Relaxed structures from a DFT study of interstitial H near the interface of amorphous SiO2 on β-Ga2O3(-201)

They can include metastable forms and reference structures, such as a clean host or a free molecule. Learned potentials proposed many of the starting structures, and made any amorphous part.

A periodic cell (Ga60HO156Si33, charge +1), relaxed in r2SCAN:
250
Lattice="10.5862 0 0 0.3246 10.5813 0 0 0 27.0751" pbc="T T T"
Ga 4.102 7.056 0.199
Ga 7.99 0.592 0.382
O 3.45 5.216 0.455
Ga 10.249 2.86 0.638
Ga 1.641 4.784 0.6
O 9.783 1.089 0.854
O 5.809 7.192 0.897
O 8.055 9.395 0.911
O 1.443 3.036 1.032
O 8.948 6.521 1.061
O 2.095 0.337 1.211
O 10.768 8.872 1.278
O 6.942 1.645 1.432
O 3.036 8 1.388
Ga 6.388 8.848 1.367
O 4.153 2.437 1.516
O 6.258 4.452 1.508
O 5.133 10.116 1.524
O 9.076 3.854 1.568
O 0.868 5.979 1.685
Ga 0.158 0.078 2.295
Ga 7.476 3.229 2.333
Ga 6.581 6.108 2.325
Ga 9.041 8.464 2.292
Ga 5.327 1.19 2.362
Ga 2.475 2.112 2.373
Ga 3.53 9.63 2.449
Ga 4.66 4.003 2.506
Ga 9.69 5.458 2.542
Ga 1.455 7.565 2.451
O 7.207 7.977 2.982
O 0.804 1.554 3.276
O 1.725 9.329 3.334
O 9.542 10.046 3.28
O 2.953 3.718 3.372
O 7.946 5.288 3.447
O 5.063 5.698 3.39
O 10.06 7.276 3.412
O 3.507 0.771 3.46
O 6.392 0.07 3.63
O 5.813 2.846 3.552
O 8.556 2.26 3.658
O 0.142 4.373 3.713
O 4.564 8.536 3.664
O 2.33 6.546 3.775
Ga 8.05 0.592 4.202
Ga 10.246 2.68 4.224
Ga 1.831 4.845 4.258
Ga 4.04 6.895 4.295
Ga 6.216 9.028 4.295
Ga 3.421 0.935 5.322
Ga 7.782 5.226 5.308
Ga 9.942 7.323 5.301
Ga 1.55 9.424 5.254
Ga 5.634 3.047 5.386
O 1.044 7.761 5.843
O 3.239 9.826 5.834
O 5.113 1.366 5.893
O 7.328 3.545 5.885
O 9.481 5.64 5.876
O 0.057 0.049 6.003
O 6.579 6.417 6.009
O 8.722 8.516 5.976
O 7.901 0.713 6.064
O 2.265 2.149 6.07
O 10.113 2.811 6.082
O 4.444 4.251 6.082
O 1.687 4.918 6.107
O 3.852 7.026 6.121
O 6.021 9.153 6.103
Ga 0.713 1.561 7.101
Ga 8.325 2.452 7.109
Ga 2.899 3.667 7.141
Ga 10.515 4.545 7.126
Ga 5.057 5.789 7.125
Ga 2.087 6.666 7.108
Ga 7.205 7.915 7.119
Ga 4.239 8.798 7.144
Ga 9.397 10.038 7.051
Ga 6.107 0.344 7.166
O 9.515 1.214 8.098
O 3.283 5.408 8.128
O 0.54 6.082 8.128
O 5.454 7.537 8.103
O 2.684 8.202 8.111
O 7.63 9.667 8.091
O 4.862 10.344 8.134
O 6.783 1.878 8.175
O 1.119 3.312 8.162
O 8.969 3.947 8.183
O 10.426 8.941 8.233
O 1.723 0.479 8.311
O 6.116 4.706 8.309
O 8.264 6.802 8.277
O 3.939 2.598 8.37
Ga 9.945 7.279 8.844
Ga 7.786 5.144 8.925
Ga 1.517 9.393 8.873
Ga 3.389 0.939 8.995
Ga 5.605 3.062 8.992
Ga 9.356 1.339 9.953
Ga 3.133 5.524 9.993
Ga 5.274 7.667 9.976
Ga 7.436 9.816 9.972
Ga 0.962 3.424 10.05
O 7.004 8.082 10.396
O 9.167 10.237 10.396
O 4.835 5.956 10.465
O 0.432 1.763 10.577
O 2.646 3.87 10.612
O 2.022 6.774 10.749
O 9.822 7.307 10.689
O 4.183 8.923 10.675
O 1.319 9.425 10.698
O 5.978 0.375 10.812
O 3.154 1.145 10.8
O 5.62 3.238 10.836
O 7.667 5.199 10.789
O 10.361 4.575 10.928
O 8.322 2.287 11.272
Ga 7.982 7.04 11.619
Ga 10.225 9.173 11.619
Ga 0.499 6.179 11.697
Ga 2.695 8.37 11.744
Ga 5.743 4.921 11.82
Ga 1.493 0.702 11.92
Ga 6.428 1.84 11.986
Ga 3.549 2.804 12.031
Ga 8.775 4.135 11.995
Ga 4.667 10.454 11.962
O 8.645 8.656 12.464
O 10.382 0.171 12.647
O 6.372 6.483 12.626
O 2.942 10.001 12.695
O 4.765 1.588 12.796
O 4.2 4.425 12.845
O 0.699 7.863 12.826
O 1.931 2.309 12.937
Ga 9.127 1.407 12.96
O 1.429 5.155 13.01
O 8.975 5.95 12.952
O 3.658 7.279 12.982
O 6.977 3.696 13.162
O 5.706 9.376 13.175
O 7.477 0.746 13.347
O 9.691 3.105 13.357
Ga 3.098 5.693 13.61
Ga 7.481 9.513 13.556
Ga 0.848 3.543 13.749
Ga 5.383 7.642 13.712
Si 8.413 6.576 14.43
Si 0.558 7.892 14.462
O 7.382 7.851 14.535
Si 6.976 3.871 14.824
O 0.864 9.393 14.935
O 9.78 7.229 15.047
O 1.67 6.869 15.05
O 7.785 5.256 15.165
O 4.808 7.248 15.387
O 7.645 2.551 15.503
O 5.482 3.965 15.482
O 0.728 4.204 15.454
O 9.233 0.391 15.595
O 3.135 5.155 15.635
Si 1.499 5.509 15.95
Si 0.465 10.45 16.084
O 1.108 1.164 16.287
Si 8.077 1.264 16.373
O 3.201 2.789 16.413
Si 4.162 4.081 16.389
Si 4.823 8.045 16.748
O 3.879 9.39 16.827
O 6.824 0.355 16.865
O 6.348 8.49 17.148
Si 2.079 2.02 17.294
O 0.949 5.963 17.371
O 0.486 9.561 17.423
O 8.871 1.716 17.697
O 4.466 4.564 17.909
O 4.202 7.141 17.963
Si 6.72 9.81 17.992
O 2.973 1.065 18.217
O 8.039 4.143 18.152
O 1.261 2.969 18.332
Si 3.78 10.125 18.282
O 9.105 6.434 18.649
Si 10.726 6.292 18.737
Si 8.397 2.73 18.842
Si 4.837 5.908 18.772
O 6.435 6.144 18.778
O 5.335 10.158 18.82
Si 0.973 9.219 18.928
O 7.969 9.563 19.009
Si 7.862 5.477 19.059
O 2.564 9.438 19.136
O 0.701 7.678 19.297
O 7.029 2.196 19.545
Si 0.563 3.469 19.719
O 0.485 5.081 19.731
O 9.658 2.85 19.841
O 10.54 10.124 19.825
Si 8.99 9.827 20.249
O 4.262 5.88 20.286
O 7.865 5.002 20.609
Si 6.934 1.568 21.046
O 8.116 0.486 21.107
O 1.314 3.1 21.082
O 5.504 0.862 21.316
O 9.077 8.585 21.293
O 3.317 10.302 21.701
Si 4.363 5.61 21.891
O 3.527 2.347 22.032
Si 7.277 4.38 21.986
Si 4.112 0.866 22.131
O 7.3 2.763 22.066
O 5.714 4.762 22.157
Si 2.318 3.366 22.307
O 3.008 4.827 22.339
O 0.883 8.806 22.493
Si 9.826 8.682 22.732
O 4.48 6.93 22.836
Si 2.148 9.806 22.773
O 8.255 4.943 23.14
O 1.148 0.613 23.23
O 9.295 10.023 23.5
O 9.349 7.362 23.55
O 4.423 0.658 23.713
O 1.525 3.094 23.73
O 3.024 9.243 24.011
Si 8.26 6.263 24.067
O 6.734 6.729 24.132
Si 5.234 7.283 24.249
Si 0.944 1.716 24.367
O 5.537 8.868 24.472
Si 4.376 9.955 24.597
O 9.958 1.617 24.77
Si 9.016 0.26 24.891
O 4.336 6.794 25.504
O 8.624 5.859 25.582
O 7.695 0.741 25.664
O 1.715 1.364 25.77
O 9.941 9.715 25.92
O 4.103 10.396 26.136
O 10.777 7.218 26.308
O 1.817 9.318 26.355
Si 2.274 0.121 26.657
O 10.621 4.637 26.666
Si 9.706 6.051 26.733
Si 0.361 8.766 26.696
H 3.947 4.64 26.927

A periodic cell (Ga60HO156Si33, charge +1), relaxed in r2SCAN:
250
Lattice="10.5862 0 0 0.3246 10.5813 0 0 0 27.0751" pbc="T T T"
Ga 4.108 6.824 0.3
Ga 7.994 0.593 0.393
H 4.282 2.357 0.449
Ga 10.274 2.889 0.622
Ga 1.761 4.778 0.701
O 9.782 1.11 0.858
O 3.531 5.142 0.864
O 5.83 7.174 0.904
O 8.054 9.397 0.917
O 1.455 3.021 1.097
O 8.957 6.524 1.061
O 2.083 0.356 1.214
Ga 6.379 8.839 1.33
O 10.763 8.886 1.268
O 6.912 1.642 1.421
O 4.169 2.385 1.407
O 3.046 7.995 1.376
O 6.287 4.469 1.479
O 5.151 10.136 1.524
O 9.08 3.849 1.568
O 0.836 5.992 1.682
Ga 0.139 0.059 2.285
Ga 7.457 3.234 2.309
Ga 4.577 4.184 2.314
Ga 6.63 6.116 2.321
Ga 9.045 8.441 2.278
Ga 2.394 2.074 2.434
Ga 1.488 7.547 2.443
Ga 3.537 9.598 2.398
Ga 5.376 1.155 2.468
Ga 9.707 5.454 2.546
O 7.218 7.976 2.979
O 0.773 1.508 3.328
O 2.995 3.659 3.337
O 1.737 9.322 3.322
O 9.541 10.03 3.281
O 3.534 0.817 3.421
O 7.966 5.279 3.448
O 5.117 5.711 3.41
O 10.058 7.274 3.419
O 5.715 2.858 3.451
O 8.525 2.255 3.649
O 6.413 0.053 3.669
O 0.174 4.347 3.698
O 4.567 8.55 3.659
O 2.36 6.501 3.758
Ga 8.077 0.576 4.218
Ga 10.211 2.684 4.22
Ga 1.87 4.8 4.246
Ga 4.058 6.898 4.284
Ga 6.233 8.993 4.295
Ga 1.545 9.431 5.237
Ga 3.423 0.947 5.311
Ga 5.597 3.078 5.293
Ga 7.776 5.229 5.305
Ga 9.94 7.327 5.298
O 7.294 3.542 5.842
O 1.049 7.763 5.824
O 3.238 9.841 5.809
O 5.116 1.391 5.856
O 9.479 5.639 5.865
O 0.049 0.047 6.001
O 6.58 6.429 6.005
O 8.72 8.521 5.977
O 7.9 0.717 6.069
O 2.255 2.156 6.051
O 10.092 2.813 6.076
O 4.429 4.266 6.057
O 1.689 4.912 6.091
O 3.854 7.039 6.11
O 6.019 9.159 6.098
Ga 6.101 0.361 7.146
Ga 0.702 1.565 7.092
Ga 8.302 2.463 7.093
Ga 2.895 3.673 7.13
Ga 10.508 4.548 7.114
Ga 5.054 5.796 7.112
Ga 2.087 6.672 7.09
Ga 7.203 7.924 7.124
Ga 4.238 8.808 7.129
Ga 9.393 10.042 7.061
O 9.507 1.222 8.094
O 3.28 5.416 8.116
O 0.54 6.086 8.111
O 5.451 7.545 8.098
O 2.682 8.213 8.094
O 7.622 9.677 8.087
O 4.854 10.362 8.11
O 6.774 1.885 8.167
O 1.11 3.315 8.151
O 8.952 3.956 8.161
O 10.426 8.942 8.231
O 1.718 0.485 8.301
O 6.11 4.713 8.297
O 8.264 6.808 8.275
O 3.932 2.607 8.357
Ga 9.948 7.278 8.841
Ga 7.778 5.151 8.92
Ga 1.518 9.398 8.867
Ga 3.383 0.948 8.986
Ga 5.598 3.07 8.981
Ga 9.353 1.341 9.948
Ga 0.96 3.425 10.042
Ga 3.131 5.528 9.983
Ga 5.272 7.669 9.97
Ga 7.434 9.819 9.969
O 7.003 8.084 10.392
O 9.166 10.238 10.391
O 4.832 5.958 10.458
O 0.43 1.765 10.57
O 2.645 3.873 10.601
O 2.021 6.777 10.741
O 9.823 7.308 10.685
O 4.182 8.925 10.668
O 1.319 9.428 10.693
O 5.976 0.377 10.809
O 3.153 1.148 10.791
O 5.616 3.242 10.829
O 7.665 5.2 10.784
O 10.359 4.577 10.919
O 8.32 2.289 11.268
Ga 7.979 7.04 11.615
Ga 10.225 9.174 11.614
Ga 0.5 6.179 11.692
Ga 2.695 8.371 11.74
Ga 5.737 4.924 11.818
Ga 1.492 0.703 11.912
Ga 6.427 1.844 11.983
Ga 3.547 2.808 12.025
Ga 8.774 4.136 11.99
Ga 4.667 10.456 11.957
O 8.645 8.656 12.459
O 10.383 0.171 12.643
O 6.369 6.483 12.621
O 2.943 10.003 12.689
O 4.763 1.59 12.79
O 4.195 4.427 12.845
O 0.702 7.863 12.824
O 1.93 2.31 12.928
O 8.974 5.95 12.945
Ga 9.127 1.407 12.959
O 1.429 5.154 13.004
O 3.656 7.28 12.981
O 6.974 3.693 13.165
O 5.704 9.375 13.171
O 7.477 0.746 13.344
O 9.691 3.106 13.352
Ga 3.094 5.697 13.615
Ga 7.48 9.513 13.551
Ga 0.849 3.543 13.744
Ga 5.383 7.641 13.713
Si 8.414 6.574 14.425
O 7.381 7.848 14.528
Si 0.561 7.886 14.461
Si 6.98 3.869 14.827
O 0.871 9.383 14.941
O 1.669 6.857 15.048
O 9.78 7.228 15.043
O 7.793 5.253 15.162
O 4.806 7.241 15.387
O 7.649 2.548 15.507
O 5.491 3.975 15.497
O 0.736 4.196 15.452
O 9.245 0.392 15.595
O 3.139 5.155 15.653
Si 1.501 5.501 15.957
Si 0.476 10.445 16.088
O 1.128 1.154 16.279
Si 8.091 1.264 16.378
O 3.223 2.785 16.412
Si 4.172 4.087 16.406
Si 4.828 8.035 16.752
O 3.879 9.376 16.832
O 6.842 0.35 16.874
O 6.355 8.483 17.134
Si 2.099 2.012 17.285
O 0.942 5.955 17.375
O 0.492 9.566 17.434
O 8.896 1.718 17.695
O 4.468 4.565 17.932
O 4.22 7.137 17.979
Si 6.73 9.796 17.989
O 2.991 1.061 18.212
O 8.081 4.145 18.165
O 1.276 2.967 18.312
Si 3.788 10.117 18.284
O 9.122 6.432 18.691
Si 8.433 2.728 18.848
Si 4.848 5.908 18.801
O 6.45 6.129 18.795
Si 10.744 6.281 18.757
O 5.344 10.141 18.816
Si 0.977 9.217 18.939
O 7.976 9.532 19.004
Si 7.879 5.469 19.082
O 2.568 9.446 19.146
O 0.726 7.671 19.303
O 7.058 2.198 19.537
Si 0.602 3.452 19.716
O 0.519 5.066 19.743
O 9.695 2.834 19.849
O 10.532 10.107 19.84
O 4.282 5.903 20.321
Si 8.98 9.802 20.257
O 7.873 4.98 20.627
Si 6.917 1.564 21.03
O 1.402 3.051 21.044
O 8.069 0.451 21.107
O 5.451 0.915 21.25
O 9.073 8.561 21.304
O 3.282 10.306 21.73
Si 4.367 5.6 21.928
Si 7.274 4.359 22.001
O 7.3 2.74 22.067
Si 4.121 0.826 22.162
O 3.516 2.302 22.249
O 5.711 4.735 22.164
Si 2.309 3.35 22.34
O 3.005 4.808 22.339
O 0.854 8.805 22.546
Si 9.791 8.666 22.758
Si 2.129 9.799 22.816
O 4.49 6.885 22.924
O 8.239 4.927 23.159
O 1.142 0.601 23.302
O 9.239 10.012 23.503
O 9.292 7.358 23.582
O 4.589 0.474 23.673
O 1.419 3.121 23.713
O 3.03 9.22 24.029
Si 8.245 6.222 24.123
O 6.711 6.649 24.269
Si 0.87 1.746 24.378
Si 5.189 7.16 24.392
Si 4.381 9.898 24.645
O 9.88 1.623 24.747
O 5.466 8.736 24.738
Si 8.963 0.253 24.889
O 8.702 5.78 25.599
O 4.256 6.604 25.582
O 7.65 0.723 25.682
O 1.611 1.44 25.816
O 9.919 9.72 25.915
O 4.051 10.542 26.109
O 10.792 7.227 26.305
O 1.794 9.361 26.341
Si 2.215 0.174 26.647
O 10.714 4.628 26.715
Si 0.35 8.776 26.687
Si 9.768 6.029 26.758

A periodic cell (Ga60HO156Si33, net moment 1 μB), relaxed in r2SCAN:
250
Lattice="10.5862 0 0 0.3246 10.5813 0 0 0 27.0751" pbc="T T T"
Ga 4.112 6.827 0.296
Ga 7.997 0.596 0.393
H 4.287 2.364 0.443
Ga 10.271 2.883 0.606
Ga 1.768 4.775 0.684
O 9.789 1.096 0.847
O 3.544 5.137 0.837
O 5.838 7.173 0.884
O 8.059 9.395 0.897
O 8.966 6.519 1.048
O 1.458 3.015 1.077
O 2.099 0.354 1.204
Ga 6.383 8.839 1.324
O 10.766 8.877 1.258
O 6.912 1.647 1.413
O 4.173 2.387 1.401
O 3.05 7.994 1.371
O 6.292 4.47 1.47
O 5.155 10.137 1.519
O 9.088 3.847 1.566
O 0.843 5.985 1.672
Ga 0.136 0.058 2.291
Ga 7.462 3.237 2.309
Ga 4.582 4.186 2.306
Ga 6.633 6.117 2.313
Ga 9.046 8.44 2.27
Ga 2.393 2.079 2.428
Ga 1.492 7.541 2.44
Ga 3.542 9.598 2.399
Ga 5.378 1.155 2.466
Ga 9.713 5.45 2.541
O 7.22 7.975 2.964
O 0.775 1.512 3.324
O 2.996 3.665 3.327
O 1.737 9.324 3.315
O 9.537 10.024 3.279
O 3.535 0.821 3.416
O 5.716 2.863 3.447
O 7.968 5.276 3.443
O 5.117 5.715 3.401
O 10.063 7.269 3.412
O 6.409 0.057 3.672
O 8.523 2.255 3.651
O 0.173 4.351 3.705
O 4.568 8.555 3.664
O 2.362 6.503 3.762
Ga 8.076 0.574 4.221
Ga 10.212 2.684 4.222
Ga 1.872 4.8 4.249
Ga 4.062 6.9 4.286
Ga 6.241 8.99 4.299
Ga 1.544 9.433 5.231
Ga 3.42 0.951 5.305
Ga 5.595 3.081 5.289
Ga 7.775 5.231 5.301
Ga 9.939 7.328 5.292
O 1.046 7.767 5.835
O 3.234 9.847 5.819
O 5.109 1.398 5.867
O 7.289 3.546 5.854
O 9.474 5.644 5.879
O 0.048 0.048 6.007
O 6.58 6.429 6.015
O 8.721 8.52 5.988
O 7.894 0.72 6.077
O 2.255 2.159 6.058
O 10.088 2.818 6.083
O 4.428 4.269 6.062
O 1.687 4.915 6.098
O 3.852 7.042 6.116
O 6.015 9.166 6.108
Ga 6.099 0.362 7.147
Ga 0.701 1.565 7.09
Ga 8.3 2.464 7.096
Ga 2.894 3.674 7.13
Ga 10.507 4.55 7.117
Ga 5.054 5.797 7.112
Ga 2.085 6.676 7.092
Ga 7.202 7.926 7.125
Ga 4.237 8.812 7.131
Ga 9.393 10.042 7.06
O 9.506 1.221 8.097
O 3.279 5.419 8.122
O 0.542 6.085 8.128
O 5.449 7.547 8.106
O 2.685 8.212 8.11
O 7.621 9.678 8.098
O 4.856 10.362 8.128
O 6.776 1.881 8.185
O 1.108 3.317 8.159
O 8.953 3.953 8.179
O 1.711 0.493 8.319
O 6.101 4.719 8.316
O 8.255 6.814 8.296
O 10.419 8.95 8.252
O 3.925 2.615 8.374
Ga 9.944 7.279 8.842
Ga 7.775 5.15 8.924
Ga 1.516 9.401 8.87
Ga 3.38 0.951 8.99
Ga 5.597 3.069 8.987
Ga 9.343 1.354 9.941
Ga 0.951 3.43 10.042
Ga 3.125 5.532 9.98
Ga 5.267 7.677 9.969
Ga 7.426 9.829 9.968
O 6.992 8.098 10.416
O 9.152 10.256 10.418
O 4.82 5.971 10.478
O 0.414 1.775 10.594
O 2.632 3.884 10.621
O 9.817 7.314 10.695
O 4.182 8.93 10.688
O 1.316 9.435 10.704
O 5.972 0.377 10.833
O 3.147 1.155 10.802
O 5.603 3.244 10.843
O 7.654 5.204 10.798
O 2.023 6.781 10.761
O 10.354 4.581 10.936
O 8.31 2.296 11.281
Ga 7.977 7.045 11.619
Ga 10.219 9.18 11.617
Ga 0.495 6.185 11.694
Ga 2.691 8.378 11.746
Ga 5.735 4.931 11.816
Ga 1.486 0.706 11.916
Ga 6.418 1.849 11.996
Ga 3.545 2.808 12.022
Ga 8.77 4.143 11.997
Ga 4.663 10.46 11.966
O 8.648 8.655 12.479
O 6.367 6.483 12.641
O 10.381 0.17 12.662
O 2.938 10.009 12.702
O 4.756 1.594 12.807
O 0.696 7.863 12.834
Ga 9.122 1.413 12.936
O 1.93 2.312 12.943
O 4.197 4.426 12.856
O 1.416 5.163 13.022
O 8.966 5.955 12.96
O 3.648 7.292 13.002
O 6.969 3.696 13.181
O 5.696 9.384 13.196
O 7.477 0.754 13.364
O 9.682 3.109 13.365
Ga 3.091 5.694 13.596
Ga 7.476 9.52 13.554
Ga 0.841 3.543 13.745
Ga 5.379 7.645 13.719
Si 8.405 6.581 14.433
Si 0.553 7.886 14.466
O 7.376 7.856 14.545
Si 6.978 3.875 14.835
O 0.867 9.384 14.949
O 1.662 6.866 15.066
O 9.773 7.231 15.056
O 7.786 5.261 15.178
O 4.809 7.242 15.4
O 7.648 2.558 15.527
O 5.489 3.974 15.511
O 0.735 4.193 15.461
O 9.236 0.383 15.616
O 3.135 5.158 15.662
Si 1.498 5.501 15.957
Si 0.47 10.443 16.092
O 1.119 1.155 16.289
Si 8.085 1.266 16.383
O 3.22 2.784 16.425
Si 4.165 4.089 16.408
Si 4.827 8.04 16.758
O 3.88 9.384 16.839
O 6.83 0.361 16.883
O 6.352 8.488 17.152
Si 2.089 2.014 17.29
O 0.943 5.949 17.383
O 0.498 9.561 17.438
O 8.887 1.713 17.708
O 4.463 4.567 17.937
O 4.216 7.144 17.987
Si 6.726 9.806 17.996
O 2.975 1.061 18.225
O 8.075 4.147 18.165
O 1.266 2.97 18.319
Si 3.785 10.121 18.291
O 9.117 6.436 18.686
Si 4.844 5.91 18.799
O 6.447 6.132 18.793
Si 10.739 6.283 18.755
O 5.34 10.153 18.825
Si 8.423 2.73 18.852
Si 0.981 9.214 18.941
O 7.975 9.545 19.009
Si 7.875 5.472 19.079
O 2.571 9.437 19.151
O 0.721 7.67 19.308
O 7.047 2.206 19.544
Si 0.59 3.457 19.72
O 0.504 5.07 19.748
O 10.54 10.112 19.838
O 9.684 2.839 19.854
O 4.281 5.9 20.319
Si 8.988 9.81 20.256
O 7.87 4.984 20.624
Si 6.926 1.565 21.038
O 1.384 3.061 21.049
O 8.092 0.467 21.102
O 5.474 0.891 21.268
O 9.077 8.567 21.297
O 3.299 10.297 21.716
Si 4.37 5.6 21.924
Si 7.279 4.362 22.002
O 7.304 2.744 22.071
Si 4.124 0.828 22.153
O 3.528 2.31 22.178
O 5.714 4.733 22.16
Si 2.317 3.349 22.33
O 3.009 4.808 22.335
O 0.863 8.804 22.528
Si 9.8 8.669 22.752
Si 2.139 9.797 22.802
O 4.497 6.89 22.905
O 8.251 4.929 23.152
O 1.157 0.607 23.267
O 9.249 10.016 23.49
O 9.306 7.355 23.564
O 4.552 0.517 23.682
O 1.451 3.11 23.71
O 3.035 9.219 24.016
Si 8.257 6.226 24.116
O 6.721 6.655 24.236
Si 0.894 1.733 24.371
Si 5.204 7.177 24.37
Si 4.386 9.902 24.634
O 9.904 1.614 24.73
O 5.494 8.759 24.662
Si 8.979 0.251 24.886
O 8.704 5.788 25.59
O 4.274 6.64 25.565
O 7.666 0.725 25.67
O 1.652 1.415 25.789
O 9.937 9.709 25.891
O 4.07 10.506 26.111
O 10.797 7.225 26.285
O 1.804 9.351 26.33
Si 2.233 0.155 26.649
O 10.719 4.631 26.692
Si 0.359 8.77 26.684
Si 9.779 6.027 26.752
